Computed values

Within r²SCAN on HSE06 geometries, aluminum-site magnesium complexed with aluminum-site lithium (Mg$_\text{Al}$–Li$_\text{Al}$) in AlN (charge 0, spin 3/2, about Cs symmetry, nucleus: Al with 4 N at 1.87 to 1.89 Å, 3.74 Å from the atom with the most spin, mean of 2 alike) is found to have an aluminum-27 nuclear quadrupole coupling eQV_zz/h of 3.56 MHz and a Voronoi atomic spin population ρ of -0.004 electrons. Aluminum-site vanadium in α-Al$_{2}$O$_{3}$ (space group R$\bar{3}$c) (charge +1, spin 1/2, about C1 symmetry, nucleus: Al with 6 O at 1.84 to 1.98 Å, 3.55 Å from the atom with the most spin) was studied in DD-PBE0 on HSE06 geometries, where its aluminum-27 nuclear quadrupole coupling eQV_zz/h equals 2.54 MHz and its Voronoi atomic spin population ρ equals 0.003 electrons.